Calculated properties

We ran r2SCAN+U on Ba<sub>3</sub>HgMn<sub>2</sub>S<sub>6</sub>O<sub>24</sub> in #149 and found that its volume is 14.5 Å³ per atom.